Simulation summary

r²SCAN+rVV10//rev-vdW-DF2 predicts that the decomposition of surface-bound RuOF4 to surface-bound RuOF3 and F on Ru(0001) with 23.6 coadsorbed B atoms per nm² (cell cross-section 1.02 nm^2) (remark: the same calculation in rev-vdW-DF2 missed its lab check on clean surfaces' barriers; the layer has a lower arrangement that the search missed; the search may have missed a lower arrangement of the layer; it binds differently on the clean surface) has an energy of the transition state less that on the clean surface, both relative to the gas of 0.07 eV.